First-principles data

When Fe on Zr's site in monoclinic ZrO2 [P21/c] (charge -1, 5 unpaired electrons, no free-carrier scattering, 1e20 defects/cm³, 300 K, relaxation-time approximation) is calculated with r2SCAN + T-matrix and Boltzmann transport (remark: this method missed its lab check on dopants that give free carriers; the defect's scattering is probably a little low; leaves out scattering by the defect's spin or reorientation; the host's anharmonic force constants fit less well than usual), the frequency at which the cumulative κ_L reaches 50% of its total is 2.9 THz and the phonon mean free path (MFP) at which cumulative κ reaches 50% of the total is 19 nm.
We ran PBEsol (partly with r2SCAN force constants) + T-matrix and Boltzmann transport on Ni_Al in B3 AlAs (neutral charge state, spin moment 3 μ_B, defect density 1×10²⁰ cm⁻³, within the RTA at 300 K) (remark: the same calculation in r2SCAN missed its lab check; leaves out scattering by the defect's spin or reorientation) and found that its frequency at which the cumulative κ_L reaches 50% of its total is 1.7 THz and its phonon mean free path (MFP) at which cumulative κ reaches 50% of the total is 370 nm.
When interstitial H in AlSb [F-43m] (charge +1, no free-carrier scattering, 1e20 defects/cm³, 300 K, relaxation-time approximation) is calculated with r2SCAN + T-matrix and Boltzmann transport (remark: this method missed its lab check on dopants that give free carriers; the defect's scattering is probably a little low; rough, as an atom is too loosely held to be harmonic), the frequency at which the cumulative κ_L reaches 50% of its total is 1.5 THz and the phonon mean free path (MFP) at which cumulative κ reaches 50% of the total is 250 nm.
When Pt on Ga's site in zinc-blende GaAs [F-43m] (charge +1, no free-carrier scattering, 1e20 defects/cm³, 300 K, relaxation-time approximation) is calculated with r2SCAN + T-matrix and Boltzmann transport (remark: this method missed its lab check on dopants that give free carriers; the defect's scattering is probably a little low; rough, as its electronic state depends on the k-points; rough, as its distortion may be an artifact of one k-point; sensitive to a small gap between the defect's levels), the frequency at which the cumulative κ_L reaches 50% of its total is 2.5 THz and the phonon mean free path (MFP) at which cumulative κ reaches 50% of the total is 39 nm.
When B_P in zinc-blende AlP (neutral charge state, spin moment 2 μ_B, defect density 1×10²⁰ cm⁻³, within the RTA at 300 K) is calculated with HSE06 (partly with r2SCAN force constants) + T-matrix and Boltzmann transport (remark: the same calculation in r2SCAN missed its lab check; leaves out scattering by the defect's spin or reorientation; rough, as its electronic state depends on the k-points; rough, as an atom is too loosely held to be harmonic), the frequency at which the cumulative κ_L reaches 50% of its total is 4.0 THz and the phonon mean free path (MFP) at which cumulative κ reaches 50% of the total is 48 nm.